DFT results

* surface reaction H2O(ad) → OH(ad) + H(ad) on ethylbenzene-modified Mo(110) (1.7 molecules nm⁻²), 1.75 nm² cell, PhEt: ethylbenzene: rev-vdW-DF2 (remark: this method missed its lab check on clean surfaces' barriers; the search may have missed a lower arrangement of the layer; any barrier to entering the layer is left out) transition-state energy referenced to the vapor-phase reactant -0.08 eV
* reaction Rh(EtCp)(cod)* → Rh(cyclo[CH2CH2CHCHCH2CHCHCH])(EtCp)* + H* on Rh(211) precovered with 11.2 H per nm², 1.78 nm² cell, cod: 1,5-cyclooctadiene: rev-vdW-DF2 (remark: this method missed its lab check on clean surfaces' barriers; the barrier may be too high, as the path starts above the reactants' lowest state) transition-state energy referenced to the vapor-phase reactant -1.36 eV, transition-state destabilization relative to the clean surface, both energies referenced to the gas (positive = less stable) 1.40 eV
* reaction Ni(CH2CHCH2)(Cp)* → Ni(cyclo[CCHCHCHCH])(CH2CHCH2)* + H* on Ni/Si-terminated NiSi(111) precovered with 2.6 H per nm², 1.16 nm² cell: RPBE//rev-vdW-DF2 (remark: the layer rearranges into a higher form than its reference, and a lower one may exist; any barrier to entering the layer is left out) transition-state energy referenced to the vapor-phase reactant 0.95 eV
* reaction Ir(EtCp)(chd)* → Ir(chd)* + (EtCp)* on Ir(211) precovered with 5.5 H per nm², 1.82 nm² cell, chd: 1,3-cyclohexadiene: rev-vdW-DF2 (remark: this method missed its lab check on clean surfaces' barriers) transition-state energy referenced to the vapor-phase reactant -3.40 eV, transition-state destabilization relative to the clean surface, both energies referenced to the gas (positive = less stable) 1.46 eV
* Si2Cl6(ads) → SiCl2SiCl3(ads) + Cl(ads) on Si-terminated C54-TiSi2(111), Cl-precovered at 8.8 nm⁻², 1.36 nm² cell: r2SCAN+rVV10//rev-vdW-DF2 (remark: the same calculation in rev-vdW-DF2 missed its lab check on clean surfaces' barriers; the layer has a lower arrangement that the search missed; the surface itself rearranges; counts from the reactant's rearranged layer; the search may have missed a lower arrangement of the layer; may include a further rebuilding of the surface) transition-state energy referenced to the vapor-phase reactant 1.68 eV
* CH3CH2OH* dissociation to CH3CHOH* + H* on CO/Ru(0001) with 9.8 CO species/nm², 1.02 nm² cell: rev-vdW-DF2 (remark: this method missed its lab check on clean surfaces' barriers; the barrier may be too high, as the path starts above the reactants' lowest state; any barrier to entering the layer is left out) transition-state energy referenced to the vapor-phase reactant 0.26 eV
* reaction ScCp2Cl* → ScCp2* + Cl* on Al/Sc-terminated Al3Sc(111) precovered with 6.9 Cl per nm², 2.03 nm² cell: optB88-vdW//rev-vdW-DF2 (remark: the same calculation in rev-vdW-DF2 missed its lab check on clean surfaces' barriers; the barrier may be too high, as the path starts above the reactants' lowest state; any barrier to entering the layer is left out) transition-state energy referenced to the vapor-phase reactant -0.43 eV
* reaction TiCpCl3* → Ti(cyclo[CCHCHCHCH])Cl3* + H* on Al-terminated Al3Ti(110) precovered with 8.6 Cl per nm², 1.4 nm² cell: RPBE//rev-vdW-DF2 (remark: the surface itself rearranges; the layer rearranges into a higher form than its reference, and a lower one may exist; may include a further rebuilding of the surface; the layer is metastable) transition-state energy referenced to the vapor-phase reactant 3.74 eV
* the reaction Si2H6* → 2 SiH3* on Si-terminated CoSi2(111) precovered with 3.4 acac per nm², 1.49 nm² cell, acac: acetylacetonate: RPBE//rev-vdW-DF2 (remark: the layer has a lower arrangement that the search missed; the barrier may be too high, as the path starts above the reactants' lowest state; the surface itself rearranges; the layer rearranges into a higher form than its reference, and a lower one may exist; the barrier may be too low, as DFT didn't follow the whole path) transition-state energy referenced to the vapor-phase reactant 2.90 eV
* SiHCl3* dissociation into SiHCl2* and Cl* on the Si-terminated (112) surface of tetragonal MoSi2 with 12.1 preadsorbed O atoms per nm², 1.24 nm² cell: RPBE//rev-vdW-DF2 (remark: the layer has a lower arrangement that the search missed; the surface itself rearranges; may include a further rebuilding of the surface; the barrier may be too low, as DFT didn't follow the whole path) transition-state energy referenced to the vapor-phase reactant 1.77 eV
* dissociation of adsorbed H2O into OH* and H* on the Ru/Si-terminated (110) surface of CsCl-type RuSi at an O precoverage of 13.4 nm⁻², 0.97 nm² cell: RPBE//rev-vdW-DF2 (remark: the layer has a lower arrangement that the search missed; the surface itself rearranges; the layer rearranges into a higher form than its reference, and a lower one may exist; may include a further rebuilding of the surface; any barrier to entering the layer is left out) transition-state energy referenced to the vapor-phase reactant 0.79 eV
* reaction Cu(P(CH3)3)(acac)* → Cu(acac)* + P(CH3)3* on Al-terminated θ-CuAl2(001) precovered with 15.9 Al per nm², 1.83 nm² cell, acac: acetylacetonate: r2SCAN+rVV10//rev-vdW-DF2 (remark: the same calculation in rev-vdW-DF2 missed its lab check on clean surfaces' barriers) transition-state energy referenced to the vapor-phase reactant -2.71 eV
* the reaction SiH2I2* → SiH2I* + I* on Si-terminated Mo3Si(110) precovered with 5.9 I per nm², 1.35 nm² cell: optB88-vdW//rev-vdW-DF2 (remark: the same calculation in rev-vdW-DF2 missed its lab check on clean surfaces' barriers; any barrier to entering the layer is left out; only an estimate, as no saddle converged) transition-state energy referenced to the vapor-phase reactant 1.26 eV
* TaCl5(a) → TaCl4(a) + Cl(a) on Al-terminated Al3Ta(110) predosed to a coverage of 17.9 Ta atoms/nm², 1.4 nm² cell: r2SCAN+rVV10//rev-vdW-DF2 (remark: the same calculation in rev-vdW-DF2 missed its lab check on clean surfaces' barriers; further bonds break past the saddle) transition-state energy referenced to the vapor-phase reactant -7.75 eV, transition-state destabilization relative to the clean surface, both energies referenced to the gas (positive = less stable) -5.54 eV
* the reaction AlH2(EtCp)* → AlH2* + (EtCp)* on Al/Ru-terminated RuAl(110): RPBE//rev-vdW-DF2 (remark: close to its periodic image, so may depend on the cell's size; the barrier may be too low, as DFT didn't follow the whole path) transition-state energy referenced to the vapor-phase reactant -1.37 eV
* reaction Ti(CH3)Cl3* → Ti(CH2)Cl3* + H* on Al-terminated γ-TiAl(110) precovered with 8.8 Cl per nm², 1.37 nm² cell: rev-vdW-DF2 (remark: this method missed its lab check on clean surfaces' barriers; the layer has a lower arrangement that the search missed; the surface itself rearranges; counts from the reactant's rearranged layer; the search may have missed a lower arrangement of the layer; may include a further rebuilding of the surface; the layer is metastable) transition-state energy referenced to the vapor-phase reactant 0.87 eV
* reaction Al(CH3CH(CH2)CH3)2(EtCp)* → Al(CH3CH(CH2)CH3)2* + (EtCp)* on Al-terminated NiAl(100): RPBE//rev-vdW-DF2 (remark: the path may not begin at the reactant's pose; further bonds break past the saddle) transition-state energy referenced to the vapor-phase reactant 0.03 eV
* the reaction SiH2I2* → SiHI2* + H* on Si-terminated NbSi2(10-12) precovered with 7.8 CH3O per nm², 1.53 nm² cell: RPBE//rev-vdW-DF2 (remark: the barrier may be too high, as the path starts above the reactants' lowest state; the surface itself rearranges; the layer rearranges into a higher form than its reference, and a lower one may exist; the barrier may be too low, as DFT didn't follow the whole path) transition-state energy referenced to the vapor-phase reactant 2.33 eV